AuTe2Br (Cmcm) | r2SCAN+rVV10 | theoretical density: 7.77 g/cm^3 | cohesive energy: 2.80 eV atom⁻¹ | D(E<sub>F</sub>): 0.08 per eV per atom
ordered Cs<sub>1.5</sub>Li<sub>0.5</sub>S (P2<sub>1</sub>/m) | DD-r2SCANH with spin-orbit coupling | calculated energy gap: 4.21 eV
PtZrGe (F-43m) | DFT (r2SCAN) | net magnetic moment μ: 0.00 μB/atom
CoTaP (Pnma) | DFT-LDA | theoretical density: 12.39 g/cm^3 | D(E<sub>F</sub>): 0.66 per eV per atom
Pt2Al (Fm-3m) | DFT (PBE) | theoretical density: 14.03 g/cm^3 | decomposition energy (negative if stable): 59 meV/atom | cohesive energy: 5.63 eV atom⁻¹ | D(E<sub>F</sub>): 0.34 per eV per atom
α-nickel molybdate | r2SCAN+U | average volume per atom: 12.3 Å3/atom
VIBr2 (Ama2) | r2SCAN+rVV10 | heat of formation: -0.98 eV atom⁻¹
Al<sub>2</sub>Ir<sub>3</sub>Ce (P6/mmm) | DFT (PBE) | net magnetic moment μ: 0.06 μB/atom
mercurous tungstate (C2/c) | r2SCAN+rVV10 | theoretical density: 9.67 g/cm^3 | decomposition energy (negative if stable): -24 meV/atom | cohesive energy: 4.55 eV atom⁻¹
HfU<sub>2</sub> (P6<sub>3</sub>/mmc), no spin | DFT (r2SCAN) | heat of formation: 0.01 eV atom⁻¹
VHgF<sub>6</sub> (P-1) | r2SCAN+U | average volume per atom: 14.0 Å3/atom
Lu<sub>2</sub>NCl<sub>3</sub> (P2<sub>1</sub>/m) | hybrid DFT (HSE06) | net magnetic moment μ: 0.00 μB/atom
Bi<sub>4</sub>K<sub>3</sub>As<sub>3</sub> (P-3) | DFT (PBE) | theoretical density: 4.62 g/cm^3 | decomposition energy (negative if stable): 58 meV/atom | cohesive energy: 2.42 eV atom⁻¹
MnTaO3F (Pc) | r2SCAN+U | min(donor d weight at VB edge, acceptor d weight at CB edge): 54 %
BaHfN2 (P4/nmm) | r2SCANh | net magnetic moment μ: 0.00 μB/atom
BiRb<sub>3</sub>Se<sub>3</sub> (P2<sub>1</sub>3) | HSEsol | calculated energy gap: 2.91 eV